Crystal; Symmetry; Theory; ⟨ω_p⟩ [eV]
Zr6CoSn2; P-62m; r2SCAN, from the Fermi surface; 3.76
LiNdTe5Se; Pmmn; r2SCAN, from the Fermi surface; 7.31
Ga2MoS2; P6_3/mmc; r2SCAN, from the Fermi surface; 5.64
KNb2O4F2; P3_221; r2SCAN, from the Fermi surface; 3.17
MoCoP; Pnma; r2SCAN, from the Fermi surface; 2.26
Cs2LiCu5Se6; P42/nnm; r2SCAN, from the Fermi surface; 2.05
Hf3Co; Cmcm; r2SCAN, from the Fermi surface; 2.16
W3O5(PO4)2; P-1; r2SCAN+rVV10, from the Fermi surface; 2.70
SnBi2Sb2; P-3m1; r2SCAN, from the Fermi surface; 2.26
CsTi3Te3; P6_3/m; r2SCAN+rVV10, from the Fermi surface; 1.19
Ba2HgSbO6; Fm-3m; r2SCAN, from the Fermi surface; 2.82
Pa3Tc2RhSn3; C2/m; r2SCAN, from the Fermi surface; 1.86
MgCu4As2; R-3m; r2SCAN, from the Fermi surface; 3.78
ordered Ta0.5Nb0.5N; P-6; r2SCAN, from the Fermi surface; 2.84
Zr3TaC4; Cmmm; r2SCAN, from the Fermi surface; 5.22
Ge4S5; P-3m1; r2SCAN+rVV10, from the Fermi surface; 2.74
GaAl2C; P3m1; r2SCAN, from the Fermi surface; 4.96
Na4CdTl3; P-4m2; r2SCAN, from the Fermi surface; 3.53
YScTe2; P-3m1; r2SCAN, from the Fermi surface; 3.15
RbHgZnF6; F-43m; r2SCAN, from the Fermi surface; 2.76
Ho2Pt; Pnma; r2SCAN, from the Fermi surface; 2.63
Au3Hg; P6_3/mmc; r2SCAN, from the Fermi surface; 7.90
LiAg2Ge; Fm-3m; r2SCAN, from the Fermi surface; 6.81
Au2In3Sn; P-4m2; r2SCAN, from the Fermi surface; 6.23
CaCu4P2; R-3m; r2SCAN, from the Fermi surface; 3.10
Hg2GaC; P2_1/c; r2SCAN, from the Fermi surface; 3.76
Ti4Ir3; I4/mmm; r2SCAN, from the Fermi surface; 3.26
TiWC2; P6_3/mmc; r2SCAN, from the Fermi surface; 1.89
CaScHg2; Fm-3m; r2SCAN, from the Fermi surface; 5.33
Au2Zn3; Cmcm; r2SCAN+rVV10, from the Fermi surface; 7.53
GaSn2Si2; I-4; r2SCAN+rVV10, from the Fermi surface; 4.08
Ba2CdTaO6; Fm-3m; r2SCAN, from the Fermi surface; 2.93